HISS run on Sr2Zr3O8 (C2/m), (110) surface, 5.6 Å film finished: ionization potential = 7.1 eV
HSE06 run on CoNiSi (Pnma), Mg substituting for Si, 1 in 8 (remark: doubtful: it includes the strain energy of another functional's geometry) finished: substitution energy = -3.7 eV
LDA run on trigonal Ir-Pt-Ni compound IrPt4Ni7 (P-3m1) finished: density of states within about 0.4 eV of the Fermi level = 1.513 states/eV per atom, spin polarisation near the Fermi level = -40.70 %, largest spin moment on one atom = 0.750 μB
r2SCAN run on tetragonal Hf-Ir-Al compound HfIr5Al4 (P4/mmm), Ir-site Ag (Ag_Ir) (13-fold site), 1-in-20 replacement finished: density of states within about 0.4 eV of the Fermi level = 0.205 states/eV per atom
HSE06 run on tetragonal Sc-Pt-Zn compound Sc2Pt9Zn (P4/mmm), neutral Sc monovacancy (V_Sc), 24-atom supercell, referenced to the pure elements (remark: doubtful: it includes the strain energy of another functional's geometry) finished: formation energy = 6.2 eV
DSH run on tetragonal ScSi2TaO8 (I-4) finished: calculated widest gap near the Fermi level = 6.468 eV, calculated gap between filled and empty levels = 6.468 eV
HSE06 run on tetragonal Mg-In-Ga compound Mg4In3Ga(1 1 0) surface (P4/mmm), film 6.8 angstroms in thickness finished: work function = 4.0 eV
HSE06 run on monoclinic Pd2GeSi(1 0 0) surface (P21), film 9.8 angstroms in thickness finished: calculated band gap = 0.0 eV
r2SCAN run on hexagonal Ti-Cu compound TiCu3 (P63/mmc), Cu-site Li (Li_Cu), 1-in-18 replacement finished: density of states within about 0.4 eV of the Fermi level = 0.826 states/eV per atom
LDA run on Sr2Ti2Bi2OF2 (I4/mmm), (100) surface, 4.1 Å film finished: surface energy = 1.0 J/m²
LDA run on chalcopyrite ZnGeAs2 (remark: doubtful: the gap is so narrow that the bands may be crossed or inverted) finished: calculated band gap = 0.1 eV [expt.: band gap 1.15 eV (chalcopyrite, 300 K)]
r2SCAN run on monoclinic In3P2As(1 0 0) surface (C2), film 18.9 angstroms in thickness finished: electron affinity = 4.2 eV
LDA run on rhombohedral Ru-Rh-Co-Al compound Ru2RhCoAl4(11-20) surface (R3m), film 6.2 angstroms in thickness finished: density of states within about 0.2 eV of the Fermi level = 0.915 states/eV per atom
PBEsol run on orthorhombic Al2In2N3P (Cmm2) finished: volume = 15 Å³ per atom
WC run on cubic palladium zinc boride Pd6Zn2B(1 1 1) surface (Fm-3m), film 9.1 angstroms in thickness (remark: doubtful) finished: density of states within about 0.2 eV of the Fermi level = 0.243 states/eV per atom
HSE06 run on orthorhombic sodium mercury bromide Na2HgBr4 (Cmmm), neutral Br monovacancy (V_Br) (5-fold site), 28-atom supercell, referenced to the pure elements (remark: doubtful: it includes the strain energy of another functional's geometry) finished: formation energy = 2.7 eV
HSE06 run on Zr2TiAl3 (P63/mmc), neutral Al-on-Zr antisite, 36-atom cell, from the pure elements (remark: doubtful: it includes the strain energy of another functional's geometry) finished: formation energy = 0.9 eV
r2SCAN run on orthorhombic vanadium oxide VO2(0 1 0) surface (Cmcm), film 10.4 angstroms in thickness finished: mean distance to the nearest neighbour = 1.728 Å, distance between the film's outermost nuclei = 9.842 Å, shortest distance between two atoms = 1.617 Å
r2SCAN run on trigonal barium ruthenium zinc oxide Ba3Ru2ZnO9 (P-3m1) finished: density of states within about 0.4 eV of the Fermi level = 0.613 states/eV per atom
HSE06 run on barium oxide BaO, (10-10) slab, approx. thickness 8 Å, Pb instead of the outermost Ba finished: ionization potential = 5.0 eV
PBEsol run on ZnEuSbF, (100) slab, approx. thickness 8 Å, As instead of the outermost Sb finished: net magnetic moment = 1.7 μB per atom
PBEsol run on monoclinic Cd2Ag4Ge2SeSTe6 (Pm) finished: volume = 29 Å³ per atom
LDA run on orthorhombic Mg-Pt-Al compound MgPtAl (Pnma), neutral interstitial Al (Al_i), supercell of 24 atoms finished: density of states within about 0.4 eV of the Fermi level = 0.323 states/eV per atom
PBEsol run on calcium lead bromide Ca2PbBr6, neutral Ca monovacancy (V_Ca) in a sheet, supercell of 27 atoms finished: electron affinity = 6.5 eV
r2SCAN run on tetragonal magnesium indium nitride Mg4In2N(1 1 0) surface (I41/amd), film 6.2 angstroms in thickness finished: surface energy = 1.0 J/m²
TASK run on Al2Se5 (C2/m), sheet, 2 layers (remark: doubtful: the result may have an error that comes from the set-up or the analysis) finished: mean electron effective mass = 0.35 electron masses
HSE06 run on stannite HgCu2SiTe4 (I-42m) finished: calculated widest gap near the Fermi level = 0.865 eV, calculated gap between filled and empty levels = 0.865 eV
r²SCAN+D3(BJ) run on rhombohedral tungsten molybdenum sulfide WMoS4 (R3m), Mo-site Al (Al_Mo) (site 2 of 2), dopant: Al, 16.7% (remark: doubtful) finished: net spin moment of the cell = 0.217 μB, largest spin moment on one atom = 0.064 μB
PBEsol run on monoclinic GdH2O2Cl (P21/m), neutral H monovacancy (V_H) (site 2 of 2), supercell of 24 atoms finished: net spin moment of the cell = 29 μB, largest spin moment on one atom = 6.887 μB
HISS run on monoclinic K3HSe2O8 (C2/m) finished: calculated band gap = 7.1 eV
PBEsol run on YScIr (Pnma), (001) surface, 8.6 Å film finished: density of states within about 0.2 eV of the Fermi level = 0.880 states/eV per atom
r2SCAN run on Zr-Ti-Mn compound ZrTiMn4, (10-10) slab, approx. thickness 12 Å, Co instead of the outermost Mn (remark: doubtful) finished: density of states within about 0.2 eV of the Fermi level = 0.948 states/eV per atom, spin polarisation near the Fermi level = -1.03 %, largest spin moment on one atom = 3.129 μB